DFT results

clean W(110) surface, surface W atom (bonded to 10 W, and to Si of the adsorbate; 0.1 Å above the adsorbate-free surface's top heavy atom) beside the adsorbed product of the step SiH2Cl2 → SiH2Cl* + Cl*, adsorbate coverage of 0.88 per nm² by r2SCAN+rVV10 (remark: the product may have lower forms) => shortest bond length W-W 2.72 Å, longest bond length W-W 3.18 Å, bond length W-Si (to the adsorbate) 2.64 Å
Mg4Rh7P6 (Im-3m), r2SCAN structure by LAK + Boltzmann transport with a constant relaxation time (remark: the same calculation in r2SCAN missed its lab check on Hall coefficients for a constant mean free path) => ordinary weak-field Hall coefficient at 295 K (negative if electron-like) 11.3 ×10⁻¹⁰ m³/C